| Crystal | Case | Method | Remark | Energy of the transition state relative to the neutral dangling bond alone and NH3 in the gas [eV] |
|---|---|---|---|---|
| Si dangling bond (three O back bonds) near the SiO$_{2}$/Si(001) interface (model 2) | 2.6 Å into the amorphous SiO2 from interface 1, total charge 0, reaction: Si• + NH3 → Si-NH2 + H | r²SCAN | one path at one site in one model; the released atom ends up bonded, not free; an end point may not be fully relaxed; a higher saddle may be missing; more than one step, with one saddle converged; not checked against measurements | 0.84 |